Simulation summary

Task: estimate the r²SCAN result for the (110) surface of Tl3BiO3 (P213).
Answer: valence band maximum below the vacuum level 4.8 eV

Task: estimate the r2SCAN+rVV10 result for the CdHfN2(110) surface (I-42d).
Answer: valence band maximum below the vacuum level 4.1 eV

Q: What does r²SCAN give for the ScGaTi2Ta2O12(100) surface (Cmm2)?
A: The valence band maximum below the vacuum level is 7.8 eV.

Q: What does r2SCAN+U give for the NiPtO3(0001) surface (R-3)?
A: The valence band maximum below the vacuum level is 5.5 eV.

Task: estimate the r2SCAN+rVV10 result for the CsRhTe2(0001) surface (P63/mmc).
Answer: valence band maximum below the vacuum level 1.4 eV

Q: What does r²SCAN give for the (010) surface of CsSnBi (C2221)?
A: The valence band maximum below the vacuum level is 3.3 eV.

Task: estimate the r²SCAN result for the Tm3O4F(0001) surface (R-3m) (remark: 4f levels left out).
Answer: valence band maximum below the vacuum level 6.7 eV

Task: estimate the r2SCAN+rVV10 result for the (310) surface of Nd2O2(SO4) (C2/c) (remark: 4f levels left out).
Answer: valence band maximum below the vacuum level 6.5 eV